Crystal	Case	Theory	Remark	Result
bare Mo(110) surface	surface Mo atom (bonded to 10 Mo, and to O of the adsorbate; 0.1 Å above the adsorbate-free surface's top heavy atom; one of 3 alike) beside intact adsorbed acetic acid, surface coverage 0.89 nm⁻²	RPBE ΔSCF on r2SCAN+rVV10 geometries	-	core-level Mo 3d5/2 binding energy (from the Fermi level, calibrated to one measured line) 227.84 eV; core-level Mo 3d5/2 binding-energy shift (relative to the substrate's own line) -0.06 eV
amorphous SiO2 between Mo(110) electrodes with 1.8 more O per nm²	Mo atom (bonded to 1 O at 2.29 Å, 8 Mo at 2.52 to 3.15 Å and 1 Si at 2.60 Å; in the electrode's outer plane) in a stack	LAK ΔSCF on r2SCAN geometries	atoms' shifts narrowly missed their lab check; one small model of the interface; the stack has a lower, rebuilt form	core-level Mo 3d5/2 binding energy (from the Fermi level, calibrated to one measured line) 228.02 eV; core-level Mo 3d binding-energy shift (relative to the mean line inside the electrode) -0.10 eV
α-cristobalite SiO2(101) with 4.9 single silanols per nm²	Mo atom (in C5MoO5; bonded to 5 C, and to O of the surface) of the adsorbed product of the step Mo(CO)6 → Mo(CO)5* + CO, coverage 0.61 per nm²	PBEsol ΔSCF on r2SCAN+rVV10 geometries	its lab check passed, but had no case like this; its calibration, in a metal, may not carry over; the product may have lower forms; less sure for a transition metal in a compound	core-level Mo 3d5/2 binding energy (from the vacuum level of the adsorbate-free surface, calibrated to one measured line) 233.79 eV
Si(100)-2×1 surface saturated with H–Si–Si–NH2 dimers, all oriented the same way within a row	Mo atom (bonded to 2 O and 2 Cl, and to 2 N of the surface) of intact adsorbed MoO2Cl2, surface coverage 0.85 nm⁻²	HSE06 ΔSCF on r2SCAN+rVV10 geometries	its lab check passed, but had no case like this; its calibration, in a metal, may not carry over; at best metastable, as a reacted form is lower; less sure, as electrons probably drifted into a level that the hole pulls down; functionals disagree widely; less sure for a transition metal in a compound	core-level Mo 3d5/2 binding energy (from the vacuum level of the adsorbate-free surface, calibrated to one measured line) 236.25 eV
hydroxylated (-111) face of monoclinic-phase ZrO2 bearing 4.5 bridging OH groups per square nanometer	Mo atom (in ClMoO2; bonded to 2 O and Cl, and to 2 O of the surface) of the adsorbed product of the step O-H* + MoO2Cl2 → O-MoO2Cl* + HCl, surface coverage 0.75 nm⁻²	PBEsol ΔSCF on r2SCAN+rVV10 geometries	its lab check passed, but had no case like this; its calibration, in a metal, may not carry over; the product may have lower forms; less sure, as electrons probably drifted into a level that the hole pulls down; functionals disagree widely; less sure for a transition metal in a compound	core-level Mo 3d5/2 binding energy (from the vacuum level of the adsorbate-free surface, calibrated to one measured line) 236.80 eV
bare, unpassivated (110) NiAl	Mo atom (in C5MoO5; bonded to 5 C, and to 2 Ni and 2 Al of the surface) of reacted Mo(CO)6 (split into C5MoO5 (on Al and Ni) and CO (on Ni)), surface coverage 1.08 nm⁻²	PBEsol ΔSCF on r2SCAN+rVV10 geometries	its lab check passed, but had no case like this; its calibration, in a metal, may not carry over; other products may be lower; less sure for a transition metal in a compound	core-level Mo 3d5/2 binding energy (from the Fermi level, calibrated to one measured line) 228.20 eV